Computed values

## ZrMo3Si4 [Pmm2]
PET-OMat-S (machine-learned potential) results
remark: doubtful: it relaxed to a cell whose proportions differ from the given one's by over 8%
formation energy: -0.30 eV atom⁻¹

## zirconium nitride (ZrN) [P6_3/mmc]
DFT-PBEsol results
formation energy: -1.93 eV atom⁻¹
lab value: ZrN (B1, Fm-3m): formation enthalpy -1.894 eV/atom